Calculated properties

- adsorbate-free θ-phase TaN(0001) with Ta as the top layer, ordered monolayer of the thiol C12H26S (R-SH → RS* + ½ H2, R = dodecyl): BEEF-vdW on rev-vdW-DF2 geometries (remark: not checked against measurements; the uncoated surface has a lower, rebuilt form; a small difference, which magnifies errors) ΔE_rxn per additional molecule for a coverage change from 3.84 to 4.48 nm⁻² (exothermic if negative) -3.0 eV, ΔE_rxn per additional molecule for a coverage change from 4.48 to 5.38 nm⁻² (exothermic if negative) -1.3 eV
- elementary step Al(C2H5)3* → Al(C2H5)2* + C2H5* over the Al termination of Al3Ta(110) in the presence of preadsorbed bromine (5.7 atoms/nm²), 1.4 nm² cell: harmonic transition-state theory on rev-vdW-DF2 (remark: this method missed its lab check on clean surfaces' barriers; the barrier may be far too high, as the path may not begin at the reactant's lowest pose; the layer rearranges into a higher form than its reference, and a lower one may exist; any barrier to entering the layer is left out; only an estimate, as no saddle converged; may be too fast, as any rise to the separated fragments isn't counted) log10 of the reactive uptake coefficient at 300 °C, excluding site blocking by the layer -0.1
- gaseous Si2Cl6, name: hexachlorodisilane (HCDS): binary-encounter-Bethe (BEB) theory on G0W0 levels//ωB97X-D3(BJ) (remark: this method missed its lab check) peak total electron-impact ionisation cross-section 25.1 Å²
- second intermediate species formed as H3PO4 splits the zirconium–oxygen bond of ZrF3-OZr(OH)3 (a cluster mimicking ZrO2) in aqueous solution, 3 further explicit waters, etchant at 1 mol/L, a path on which the metal first binds the new group; at this point: with the bond whole and a new group other than water on the metal: ωB97M-V/SMD//B3LYP-D4 Wiberg bond index of the Zr–O bond to the leaving group 0.44
- bare 4H-SiC(11-20), N atom (bonded to 2 C and Hf, and to Si of the surface; one of 3 alike) of intact adsorbed Hf(NMe2)4, coverage 0.93 per nm²: HSE06 ΔSCF on r2SCAN+rVV10 geometries (remark: not checked against measurements; partly dissociated, with a bond stretched by over 18%) N 1s CLS vs. the N site with one Hf and 2 C as bonded neighbours in gas-phase TDMAHf 2.11 eV
- V solute atom at the Σ3 (111) symmetric tilt grain boundary about [1-10] in fcc Cu, one solute atom per 0.66 nm²: GGA-PBEsol (remark: the same calculation in r2SCAN missed its lab check) segregation energy at the most stable site, relative to a substitutional site in bulk Cu (negative = favorable segregation) 0.01 eV
- MgZnO2:Nb (space group Pmc2₁) with Nb substituting 6.25% of Zn, [Nb_Zn] = 1.3×10²¹ cm⁻³, ordered alloy, periodic array of neutral dopants, at the undoped r2SCAN lattice, no spin-orbit coupling: r2SCAN meta-GGA (remark: not checked against measurements) mean energy of the minority-spin Nb d level in the conduction band above the valence band edge 5.58 eV, E − EV at the bottom of the minority-spin Nb d conduction-band level 5.28 eV, upper edge of the minority-spin Nb d resonance in the conduction band relative to the VBM 6.16 eV, electron occupancy of the spin-down (minority) Nb d level in the conduction band 0.0 %, on-site Nb contribution to the minority-channel Nb d state in the conduction band 60 %
- cubic Y2O3 (space group Ia-3), Ge on Y's site next to Hf on Y's site, charge 0, on the Y site with 6 O at 2.28 Å and the Y site with 6 O at 2.25 to 2.33 Å, atom: O with 1 Hf at 2.09 Å and 2 Y at 2.20 to 2.21 Å, 2.1 Å from the defect: r2SCAN meta-GGA ground-state Bader charge of O -1.39 e, change in O Bader charge relative to the perfect crystal 0.08 e
- beta-Ga2O3 (space group C2/m), Sn on Ga's site next to Zn on Ga's site, charge +1, spin 1/2, on the Ga site with 4 O at a mean 1.84 Å and the Ga site with 6 O at a mean 2.00 Å, about Cs symmetry, nucleus: Sn with 6 O at 2.01 to 2.10 Å, part of the defect, 3.73 Å from the atom with the most spin: PBEsol on HSE06 geometries net spin within the atom's Voronoi cell 0.000 electrons
- monoclinic ZrO2 (space group P21/c), Sc–C complex (ScZr–CO), charge 0, spin 1/2, on the O site with 3 Zr at a mean 2.09 Å, about C1 symmetry, nucleus: O with 1 C at 1.41 Å, 1 Sc at 2.12 Å and 2 Zr at 2.14 to 2.76 Å, 1.41 Å from the atom with the most spin: r2SCAN on HSE06 geometries (remark: this charge is never the stable one) ¹⁷O quadrupole coupling constant -7.68 MHz, net spin within the atom's Voronoi cell 0.091 electrons
- slab of hexagonal wurtzite Al0.67Sc0.33N(0001) in contact on both sides with the (0001) surface of short-circuited ruthenium electrodes, 8 cation planes thick, ordered alloy with zigzag chains of the rarer cation, hcp Ru strained to fit the film, abrupt single-domain model, with 1/3 N removed for each outermost cation at its top interface, polarized away from the top interface: RPBE on r2SCAN+rVV10 geometries (remark: not checked against measurements; includes any change in the interface's reconstruction) energy change from the stoichiometric interface (relative to N2 at 0 K, uncorrected) 1.31 eV per N removed
- amorphous In-Ga-O with In:Ga = 1:5, O atom (bonded to 1 In and 2 Ga; to 1 In and 3 Ga without the defect; 2.95 Å from the defect) at interstitial H (charge -1; as a hydroxyl; nearest metals Ga at 2.2 Å, Ga at 2.3 Å, In at 2.7 Å, Ga at 3.3 Å and Ga at 3.6 Å): r2SCAN meta-GGA (remark: not checked against measurements; a learned potential made the glass; the structure isn't a minimum in HSE06; it may ionize in a larger cell; metals trap two of the electrons, and in HSE06 such forms are almost never as stable as charge +1; without the cell's charged background, about 0.2 eV higher per unit of positive charge; with the core hole its sign may differ) O 1s XPS binding energy shift (initial-state approximation) referenced to the mean of all O sites in the defect-free film -0.06 eV, defect-induced initial-state shift in the O 1s binding energy of the same atom -0.28 eV
- gas-phase dissociative electron attachment e⁻ + Se(tBu)2 → Se(tBu) + tBu⁻: ωB97M-V//ωB97X-D3(BJ) (remark: not checked against measurements) thermodynamic energy threshold E_thr at 0 K 2.47 eV
- B-for-Ru substitution in amorphous Ru50Zr50, mean over sites: r2SCAN meta-GGA (remark: a learned potential made the glass) B Bader charge -0.96 e, Bader atomic volume of B 13.1 Å^3, μ(B) 0 μB, minimum interatomic distance to B 2.16 Å
- a shorted capacitor of polar (Pca21) ZrO2 (111) between Ru(0001) electrodes, 6 cation planes thick, hcp Ru strained to fit the film, abrupt single-domain model, polarization counted from cubic fluorite, with 1/2 O added for each outermost cation at its top interface, at the top electrode: LDA on r2SCAN+rVV10 geometries (remark: the same calculation in r2SCAN+rVV10 missed its lab check; includes any change in the interface's bonding) change in electron barrier height on polarisation reversal (pointing away from the electrode minus towards it) -0.10 eV
- ZnSe (F-43m) with P on 1.56% of the Se sites (3.4×10²⁰ cm⁻³), periodic array of neutral dopants, at the undoped r2SCAN lattice, no spin-orbit coupling: r2SCAN meta-GGA (remark: not checked against measurements) energy of the VBM above the Fermi level for the undoped host at the same hole concentration, assuming rigid bands 0.091 eV, density of states at the Fermi energy for a rigid-band model of the pristine host with equal hole density 5.7e+21 per eV per cm³